MACE-MPA-0+D3(BJ) (machine-learned potential) predicts that Sn5MgO6 in No. 6 (at 2.5 GPa) has a volume of 16.7 Å³/atom. HSE06@PBE predicts that GeSi5N8 in R-3m (at 3 GPa) has a computed band gap of 3.76 eV. r²SCAN gives Ti2LaKO6 in No. 123 an energy of formation of -3.40 eV/atom. r²SCAN gives NaSi2N3 in No. 36 a computed band gap of 4.82 eV. PW91 predicts that AlSiGeTaO8 in No. 119 has a computed smallest direct gap of 4.053 eV. PW91 predicts that Sn8CuPd in No. 21 has a density of states within about 0.2 eV of the Fermi level of 0.426 states/eV per atom. LDA predicts that CaPbTi2O6 in P4mm (-1.2% uniaxial strain along [110]) has a computed smallest direct gap of 2.649 eV. PBE+D3(BJ) gives AlB7N8 in No. 187 a volume of 9.7 Å³/atom.